[r2SCAN] corundum (alumina), carbon incorporated on the oxygen sublattice, lowest-energy configuration for each charge state (remark: not checked against measurements): lowest principal value of the elastic dipole (positive if it expands the crystal) (charge -2, Fermi level at the valence band top) = 7.9 eV, middle principal value of the elastic dipole (positive if it expands the crystal) (charge -2, Fermi level at the valence band top) = 22.6 eV, highest principal value of the elastic dipole (positive if it expands the crystal) (charge -2, Fermi level at the valence band top) = 28.3 eV
[HSE06] C (Fd-3m), Cu on C's site, in its lowest form at each charge: lowest principal value of the elastic dipole (positive if it expands the crystal) (charge -1, Fermi level at the valence band top) = 21.7 eV, middle principal value of the elastic dipole (positive if it expands the crystal) (charge -1, Fermi level at the valence band top) = 22.1 eV, highest principal value of the elastic dipole (positive if it expands the crystal) (charge -1, Fermi level at the valence band top) = 36.9 eV
[r2SCAN] β-silicon nitride, interstitial silicon, lowest-energy configuration for each charge state (remark: the spin is unsure; not checked against measurements): lowest principal value of the elastic dipole (positive if it expands the crystal) (charge 0) = 0.9 eV, middle principal value of the elastic dipole (positive if it expands the crystal) (charge 0) = 8.1 eV, highest principal value of the elastic dipole (positive if it expands the crystal) (charge 0) = 17.7 eV
[HSEsol] gallium nitride (GaN), silver incorporated on the gallium sublattice, lowest-energy configuration for each charge state (remark: not checked against measurements): lowest principal value of the elastic dipole (positive if it expands the crystal) (charge -1, Fermi level at the valence band top) = 8.1 eV, middle principal value of the elastic dipole (positive if it expands the crystal) (charge -1, Fermi level at the valence band top) = 10.8 eV, highest principal value of the elastic dipole (positive if it expands the crystal) (charge -1, Fermi level at the valence band top) = 10.8 eV
[r2SCAN] monoclinic hafnium oxide (P2_1/c), cobalt interstitial, lowest-energy configuration for each charge state (remark: the supercell may bias an open shell's anisotropy; not checked against measurements): lowest principal value of the elastic dipole (positive if it expands the crystal) (charge +3, Fermi level at the valence band top) = 1.4 eV, middle principal value of the elastic dipole (positive if it expands the crystal) (charge +3, Fermi level at the valence band top) = 9.9 eV, highest principal value of the elastic dipole (positive if it expands the crystal) (charge +3, Fermi level at the valence band top) = 15.7 eV
[DD-r²SCAN] silicon (Si), substitutional aluminum atom paired with a substitutional tin atom, lowest-energy configuration for each charge state (remark: the pair may not be bound): lowest principal value of the elastic dipole (positive if it expands the crystal) (charge -1, Fermi level at the valence band top) = 9.8 eV, middle principal value of the elastic dipole (positive if it expands the crystal) (charge -1, Fermi level at the valence band top) = 10.4 eV, highest principal value of the elastic dipole (positive if it expands the crystal) (charge -1, Fermi level at the valence band top) = 10.4 eV
[DD-r²SCAN] quartz (silica) (P3_221), arsenic incorporated on the silicon sublattice paired with fluorine incorporated on the oxygen sublattice, lowest-energy configuration for each charge state (remark: the pair may not be bound; not checked against measurements): lowest principal value of the elastic dipole (positive if it expands the crystal) (charge +2, Fermi level at the valence band top) = -9.6 eV, middle principal value of the elastic dipole (positive if it expands the crystal) (charge +2, Fermi level at the valence band top) = -2.3 eV, highest principal value of the elastic dipole (positive if it expands the crystal) (charge +2, Fermi level at the valence band top) = 0.8 eV
[r2SCAN] aluminum nitride (AlN), oxygen incorporated on the nitrogen sublattice paired with a nitrogen monovacancy, lowest-energy configuration for each charge state (remark: not checked against measurements): lowest principal value of the elastic dipole (positive if it expands the crystal) (charge -1, Fermi level at the valence band top) = -2.1 eV, middle principal value of the elastic dipole (positive if it expands the crystal) (charge -1, Fermi level at the valence band top) = 4.3 eV, highest principal value of the elastic dipole (positive if it expands the crystal) (charge -1, Fermi level at the valence band top) = 4.4 eV
[PBEsol] 4H-SiC (P63mc), interstitial Cu, in the lowest form on its migration path (remark: a rival form or path lies close; not checked against measurements): lowest principal value of the elastic dipole (positive if it expands the crystal) (charge +1, Fermi level at the valence band top) = 11.0 eV, middle principal value of the elastic dipole (positive if it expands the crystal) (charge +1, Fermi level at the valence band top) = 15.7 eV, highest principal value of the elastic dipole (positive if it expands the crystal) (charge +1, Fermi level at the valence band top) = 15.7 eV
[HSE06] monoclinic gallium oxide, rhodium incorporated on the gallium sublattice, lowest-energy configuration for each charge state (remark: not checked against measurements): lowest principal value of the elastic dipole (positive if it expands the crystal) (charge 0) = 1.2 eV, middle principal value of the elastic dipole (positive if it expands the crystal) (charge 0) = 2.8 eV, highest principal value of the elastic dipole (positive if it expands the crystal) (charge 0) = 3.2 eV
[DD-r²SCAN] baddeleyite (zirconia), fluorine incorporated on the oxygen sublattice paired with a zirconium monovacancy, lowest-energy configuration for each charge state (remark: not checked against measurements): lowest principal value of the elastic dipole (positive if it expands the crystal) (charge -3, Fermi level at the valence band top) = 3.9 eV, middle principal value of the elastic dipole (positive if it expands the crystal) (charge -3, Fermi level at the valence band top) = 4.8 eV, highest principal value of the elastic dipole (positive if it expands the crystal) (charge -3, Fermi level at the valence band top) = 17.5 eV
[PBEsol] InGaZnO4 (P2/m), interstitial Be, with its cations ordered, in the lowest form on its migration path (remark: a rival form or path lies close; not checked against measurements): lowest principal value of the elastic dipole (positive if it expands the crystal) (charge +2, Fermi level at the valence band top) = -1.8 eV, middle principal value of the elastic dipole (positive if it expands the crystal) (charge +2, Fermi level at the valence band top) = 4.0 eV, highest principal value of the elastic dipole (positive if it expands the crystal) (charge +2, Fermi level at the valence band top) = 23.0 eV
[PBEsol] α-titanium, substitutional indium atom (remark: this method missed its lab check): lowest principal value of the elastic dipole (positive if it expands the crystal) = 2.0 eV, middle principal value of the elastic dipole (positive if it expands the crystal) = 2.0 eV, highest principal value of the elastic dipole (positive if it expands the crystal) = 4.7 eV
[DD-r²SCAN] wurtzite beryllium oxide (P6_3mc), hydrogen interstitial paired with the hydrogen interstitial, lowest-energy configuration for each charge state (remark: the pair may not be bound; not checked against measurements): lowest principal value of the elastic dipole (positive if it expands the crystal) (charge -2, Fermi level at the valence band top) = 14.5 eV, middle principal value of the elastic dipole (positive if it expands the crystal) (charge -2, Fermi level at the valence band top) = 22.9 eV, highest principal value of the elastic dipole (positive if it expands the crystal) (charge -2, Fermi level at the valence band top) = 22.9 eV
[r2SCAN] HfZrO4 (Pc), interstitial Pd, an ordered alloy, in the lowest form on its migration path (remark: a rival form or path lies close; not checked against measurements): lowest principal value of the elastic dipole (positive if it expands the crystal) (charge +2, Fermi level at the valence band top) = 17.1 eV, middle principal value of the elastic dipole (positive if it expands the crystal) (charge +2, Fermi level at the valence band top) = 20.2 eV, highest principal value of the elastic dipole (positive if it expands the crystal) (charge +2, Fermi level at the valence band top) = 35.1 eV
[HSE06] BN (F-43m), vacancy of B next to a vacancy of N, in its lowest form at each charge (remark: not checked against measurements): lowest principal value of the elastic dipole (positive if it expands the crystal) (charge -2, Fermi level at the valence band top) = -1.0 eV, middle principal value of the elastic dipole (positive if it expands the crystal) (charge -2, Fermi level at the valence band top) = -1.0 eV, highest principal value of the elastic dipole (positive if it expands the crystal) (charge -2, Fermi level at the valence band top) = 0.2 eV
[DD-r²SCAN] gallium arsenide (GaAs), boron incorporated on the arsenic sublattice, lowest-energy configuration for each charge state: lowest principal value of the elastic dipole (positive if it expands the crystal) (charge 0) = -16.7 eV, middle principal value of the elastic dipole (positive if it expands the crystal) (charge 0) = -4.4 eV, highest principal value of the elastic dipole (positive if it expands the crystal) (charge 0) = -4.4 eV
[r2SCAN] ruthenium (Ru), substitutional zirconium atom (remark: the same calculation in PBEsol missed its lab check): lowest principal value of the elastic dipole (positive if it expands the crystal) = 13.1 eV, middle principal value of the elastic dipole (positive if it expands the crystal) = 13.1 eV, highest principal value of the elastic dipole (positive if it expands the crystal) = 17.6 eV